First-principles data

compound  system  method  remark  mixing energy relative to isostructural GeSSe and GeTeSe sheets [meV atom⁻¹]
Ge4TeS3Se4  two-dimensional structure  PBEsol  doubtful: it includes the strain energy of another functional's geometry  7.090